Calculated properties

Li2PdO2 [Immm], vacancy on the O sublattice, growth conditions most conducive to defect formation
functional: r²SCAN with HSE06 band edges
remark: further charges may be stable
formation energy (E_F = E_g/2): 1.77 eV

w-BN, interstitial H atom, growth conditions most conducive to defect formation
functional: r²SCAN with HSE06 band edges
remark: further charges may be stable
formation energy (E_F = E_g/2): 5.57 eV

Cu2In2SeS3 [C2], Mg on In's site, in the growth that favours it most
functional: r²SCAN with HSE06 band edges
formation energy (E_F = E_g/2): 0.37 eV

Ge2ON2 [Cmc2_1], vacancy on the O sublattice, in equilibrium with the host's decomposition products
functional: r²SCAN with HSE06 band edges
formation energy (E_F = E_g/2): 0.69 eV